First-principles data

We ran HSE06 hybrid DFT on cadmium on the aluminum site (Cd_Al) (site 2 of 2) in Al2In5As7 in P1, No. 1 (1 in 4) and found that its calculated widest gap near the Fermi level is 0.769 eV and its calculated gap between filled and empty levels is 0.000 eV.